DFT results

Crystal; Case; Theory; Remark; Result
Ru(0001)-p(2×2)-O (θ = 1/4, hcp sites); "C atom (bonded to 2 H and 2 C; one of 2 alike) of intact adsorbed Ru(EtCp)2, adsorbed at a surface density of 0.99 × 10¹⁴ per cm²"; RPBE ΔSCF on r2SCAN+rVV10 geometries; not checked against measurements; core-level C 1s binding-energy shift (relative to C bonded to 2 H and 2 C in gaseous Ru(EtCp)2, after adding the adsorbate-free surface's work function) -0.39 eV
clean Mo(110); "C atom (bonded to H and 2 C, and to Mo of the surface; C-C 1.43 to 1.45 Å, C-surface Mo 2.58 Å) of intact adsorbed aniline, adsorbed at a surface density of 0.89 × 10¹⁴ per cm²"; r2SCAN ΔSCF on r2SCAN+rVV10 geometries; not checked against measurements; "C 1s BE shift from C coordinated to H and 2 C in gaseous aniline (bonds to heavy atoms 1.39 and 1.39 Å), aligned to the vacuum level by adding the WF of the adsorbate-free surface -0.81 eV; initial-state part of the C 1s shift (relative to C bonded to H and 2 C in gaseous aniline, 1.39 and 1.39 Å from its heavy neighbours, after adding the adsorbate-free surface's work function) 2.10 eV; final-state (screening) part of the C 1s shift (relative to C bonded to H and 2 C in gaseous aniline, 1.39 and 1.39 Å from its heavy neighbours, after adding the adsorbate-free surface's work function) -2.91 eV"
Si(100)-(2×1) with one NH₂ and one H coadsorbed on each dimer in a non-alternating arrangement along the row; "C atom (in C3H9Si; bonded to 3 H and Si; one of 3 alike) of the adsorbed product of the step N-H* + SiMe3(NMe2) → N-SiMe3* + HNMe2, adsorbed at a surface density of 0.85 × 10¹⁴ per cm²"; PBEsol ΔSCF on r2SCAN+rVV10 geometries; "not checked against measurements; the product may have lower forms"; C 1s core-level shift relative to C bonded to 3 H and one Si in gas-phase SiMe3(NMe2) -0.98 eV
(2×2) phase of fcc-site O on Ir(111) at 1/4 ML coverage; "C atom (in C9H15Pt; bonded to 3 C and Pt) of the adsorbed product of the step Pt(MeCp)Me3 → C9H15Pt* + H* (Pt(MeCp)Me3 dissociates at a C-H bond of the ring's methyl), adsorbed at a surface density of 0.98 × 10¹⁴ per cm²"; RPBE ΔSCF on r2SCAN+rVV10 geometries; "not checked against measurements; the product may have lower forms"; core-level C 1s binding-energy shift (relative to C bonded to 3 C and Pt in gaseous Pt(MeCp)Me3, after adding the adsorbate-free surface's work function) -0.44 eV